{"compound": "the reaction Ni(cyclo[C(CHCH3)CHCHCHCH])* → Ni* + cyclo[C(CHCH3)CHCHCHCH]* on Ni-terminated δ-Ni2Si(100) (axes b < a < c)", "method": "harmonic transition-state theory on RPBE//rev-vdW-DF2", "log10 of the rate constant of the forward reaction in s⁻¹ at 200 °C": 3.8, "log10 of the rate constant of the forward reaction in s⁻¹ at 300 °C": 5.4, "log10 of the rate constant of the forward reaction in s⁻¹ at 400 °C": 6.6, "base-10 logarithm of the per-site reverse rate constant in s⁻¹ at 300 °C and unit coverages": 9.1}
{"compound": "the first intermediate in the aqueous cleavage of the Sn-O bond of Sn(OH)3-OGa(OH)2(H2O) (a cluster model of an oxide of In, Ga, Zn or Sn, such as IGZO or ITO) by HF with H3O⁺", "system": "3 further explicit waters, etchant at 1 mol/L, its parts already together, a path on which the metal first binds the new group; at this point: with the bond whole and a new group other than water on the metal", "method": "B3LYP-D4/C-PCM", "distance between the central Sn and the leaving O [Å]": 2.111, "new Sn–F bond length [Å]": 2.000, "angle of the new bond relative to the bond to the leaving group [°]": 177}
{"compound": "CH2C(CH)OH adsorbed on Ru(10-11)", "method": "rev-vdW-DF2", "shortest interfacial C–Ru bond, adsorbate C to surface Ru [Å]": 2.05, "shortest interfacial H–Ru bond, adsorbate H to surface Ru [Å]": 1.98, "max. C-H bond length (adsorbate) [Å]": 1.15, "maximum C-C bond length within the adsorbate [Å]": 1.46, "length of the C–O bond in the adsorbed state [Å]": 1.36, "length of the O–H bond in the adsorbed state [Å]": 0.98}
{"compound": "corundum (aluminum(III) oxide)", "system": "Hᵢ-C_Al associate, charge 0, atom: C with 1 H at 1.04 Å and 3 O at 1.45 Å, part of the defect", "method": "PBEsol ΔSCF on r2SCAN geometries", "remark": "such values missed their lab check; less sure, as charge may have moved towards the hole", "C 1s core-level binding energy shift relative to substitutional C on the Al site in charge state +1 [eV]": -2.50}